Computed values

ordered Hg0.4Zn0.6Se0.8Te0.2 (space group R3m, No. 160), (010)-oriented surface, 4.2 Å slab by HSE03 (remark: doubtful: it includes the strain energy of another functional's geometry) → surface energy 0.16 J/m2
RuTi3Zr2N6 (space group C2/m, No. 12), (010)-oriented surface, 4.6 Å slab by HSE06 (remark: doubtful: it includes the strain energy of another functional's geometry) → surface energy 2.78 J/m2
AlSiP3 (space group Pnma), (001) surface, 12.1 Å film by WC (remark: doubtful: it includes the strain energy of another functional's geometry) → surface energy 0.83 J/m2
Au3Ag4 (space group Immm), (010) surface, 6.1 Å film by HSE06 (remark: doubtful: it includes the strain energy of another functional's geometry) → surface energy 0.95 J/m2
Al5Co4Si (space group C2/m, No. 12), (010)-oriented surface, 5.9 Å slab by r2SCAN → surface energy 1.98 J/m2
V4Fe5Ga (space group P4/mmm), (110) surface, 4.0 Å film by r2SCAN (remark: doubtful: it includes the strain energy of another functional's geometry) → surface energy 2.07 J/m2
Ru2Y4Mg3 (space group P2/m, No. 10), (110)-oriented surface, 6.8 Å slab by SG4 (remark: doubtful: it includes the strain energy of another functional's geometry) → surface energy 1.22 J/m2
LuO2 (space group C2/m, No. 12), (010)-oriented surface, 5.3 Å slab by HSE06 → surface energy 1.54 J/m2
Pd6Ge2As (space group P-62m), (10-10) surface, 17.8 Å film by r2SCAN → surface energy 1.37 J/m2
Cd3SSe2 (space group P6_3mc, No. 186), (10-10)-oriented surface, 3.7 Å slab by HSE06 → surface energy 0.24 J/m2
NbMn2 (space group P63/mmc), (10-10) surface, 8.2 Å film by SevenNet-l3i5 (machine-learned potential) → surface energy 2.34 J/m2
MnSc3C3 (space group Cmcm, No. 63), (001)-oriented surface, 7.0 Å slab by PBEsol → surface energy 1.52 J/m2
MoW5Ta6 (space group Immm, No. 71), (010)-oriented surface, 20.4 Å slab by PBEsol → surface energy 3.13 J/m2
ZrIn3 (space group I4/mmm), (100) surface, 8.4 Å film by r2SCAN → surface energy 1.22 J/m2
La2In (space group Pnma), (010) surface, 11.1 Å film by r2SCAN → surface energy 0.81 J/m2
Pt6NiZn2 (space group Fmmm), (001) surface, 11.7 Å film by r2SCAN → surface energy 1.93 J/m2
BaMg2Bi2 (space group I4/mmm), (101) surface, 13.2 Å film by AM05 (remark: doubtful: it includes the strain energy of another functional's geometry) → surface energy 0.53 J/m2
Pd2LuSi (space group Pnma, No. 62), (100)-oriented surface, 7.1 Å slab by SevenNet-l3i5 (machine-learned potential) → surface energy 1.40 J/m2
UAsS (space group P4/nmm, No. 129), (100)-oriented surface, 3.8 Å slab by PBEsol → surface energy 1.13 J/m2
CrFeYSi2 (space group I-4m2, No. 119), (100)-oriented surface, 7.7 Å slab by LDA (remark: doubtful: it includes the strain energy of another functional's geometry) → surface energy 2.40 J/m2
Ti3B4 (space group Immm), (010) surface, 4.8 Å film by PBEsol → surface energy 3.89 J/m2
FeGaAl (space group I4mm), (110) surface, 10.7 Å film by SevenNet-l3i5 (machine-learned potential) → surface energy 1.28 J/m2
CoRhMnTi (space group F-43m, No. 216), (110)-oriented surface, 8.4 Å slab by WC (remark: doubtful: it includes the strain energy of another functional's geometry) → surface energy 2.26 J/m2
Al6NiFe5 (space group Cmmm, No. 65), (010)-oriented surface, 6.0 Å slab by PBEsol → surface energy 2.40 J/m2